Simulation summary

Formula & Space group & Case & Theory & Cell volume per atom [Å³/atom] \\
\hline
half-Heusler ScPtSb & F-43m & - & r²SCAN & 21.4 \\
Co₂NiAl & #123 & - & r²SCAN & 11.3 \\
caesium silver iron chloride & #225 & - & r2SCAN+U & 27.3 \\
Ni2GeCl6 & Pnnm & - & r2SCAN+U+rVV10 & 20.9 \\
CaGa2Te4 & I-4 & - & r2SCAN+rVV10 & 32.8 \\
CsCo2S3 & Cmcm & - & r²SCAN & 25.4 \\
Li₄CoFe₃O₈ & #166 & - & r²SCAN & 8.7 \\
Li₃CaF₅ & #71 & - & r²SCAN & 10.4 \\
VReCo₂Si₂ & #44 & - & r²SCAN & 11.5 \\
RbKO & R-3m & - & vdW-DF3-opt2 & 25.6 \\
KAg2VS4 & I-4 & no spin & r2SCAN+rVV10 & 31.2 \\
Cr₃CP & #63 & spin-paired calculation & r²SCAN & 10.3 \\